Computed values

1. Ag2ReI6 (space group R-3, No. 148): r2SCAN+rVV10 crystal density 6.47 g/cm³, ΔE vs. competing phases 12 meV/atom, E_coh 2.70 eV per atom
2. K2TiTeS2 (space group Cmcm, No. 63): HSEsol formation energy from the elements -1.39 eV per atom
3. Sr2InPaO6 (space group I4/m, No. 87): DFT (PBE) average volume per atom 15.4 Å³ per atom
4. MgAl2Se4 (space group P3m1, No. 156): HSEsol formation energy from the elements -1.11 eV per atom
5. bismuth(III) azide (Bi(N3)3) (space group P-1, No. 2): HSE06 hybrid DFT computed bandgap energy 2.99 eV
6. ZnBe3O4 (space group P63mc, No. 186): r2SCAN meta-GGA total magnetic moment per atom 0.00 μB per atom
7. EuB2O3F2 (space group P63cm, No. 185): r2SCAN+rVV10 average volume per atom 9.7 Å³ per atom
8. KAgC2O5 (space group P1, No. 1): r2SCANh average volume per atom 13.5 Å³ per atom
9. Rb3AlV2O8 (space group P-3m1, No. 164): r2SCAN+rVV10 computed smallest valence-to-conduction band separation at the same k-point 3.76 eV
10. Cs4ThO4 (space group I4/mmm, No. 139): r2SCAN meta-GGA total magnetic moment per atom 0.00 μB per atom
11. SiS2 (space group P21/c): HSE06+D3 computed bandgap energy 3.92 eV
12. Cu2Mg3Ni2O8 (space group C2/m, No. 12): r2SCAN meta-GGA average volume per atom 9.7 Å³ per atom
13. TlBiGeS4 (space group P21/c): r2SCAN+rVV10 average volume per atom 25.5 Å³ per atom
14. rhodium(III) oxide hydroxide (RhO(OH)) (space group Pmn21, No. 31): optB86b-vdW formation energy from the elements -0.98 eV per atom
15. Nb3P (space group I-4): r2SCAN meta-GGA total magnetic moment per atom 0.00 μB per atom
16. alpha-Zr2N2S: DFT (PBE) rigidity modulus 78 GPa, Young's modulus 201 GPa
17. Rb2PaTaSe6 (space group P-3m1, No. 164), without spin polarization: r2SCAN+rVV10 average volume per atom 31.3 Å³ per atom
18. Ta3Mo3N4 (space group P4mm, No. 99): r2SCAN meta-GGA average volume per atom 11.6 Å³ per atom
19. Li2LaMg (space group F-43m, No. 216): r2SCAN meta-GGA average volume per atom 26.7 Å³ per atom
20. SbAs2 (space group P-3m1, No. 164): r2SCAN meta-GGA crystal density 5.86 g/cm³, E_coh 2.74 eV per atom, density of states at the Fermi level 0.11 per eV per atom
21. LiMnF4 (space group R3): r2SCAN+U crystal density 3.40 g/cm³, ΔE vs. competing phases 65 meV/atom
22. HfPdGa (space group P-6m2, No. 187): DFT (PBE) formation energy from the elements -0.66 eV per atom
23. BaLaNiCoO6 (space group R-3, No. 148): r2SCAN+U formation energy from the elements -2.17 eV per atom
24. CsInP2 (space group P-421m): r2SCAN+rVV10 computed bandgap energy 1.71 eV